Simulation summary

DFT-r2SCAN run on Cr2S3 (dichromium trisulfide) (No. 148) finished: maximum spin magnetic moment on a single atom = 2.457 μB; vs lab value: ordered moment = 1.36 μB (β, for Cr, 4.2 K, Cr II site)
DFT-PBE run on Au2CuIn (No. 123) finished: V/N = 17.5 A^3/atom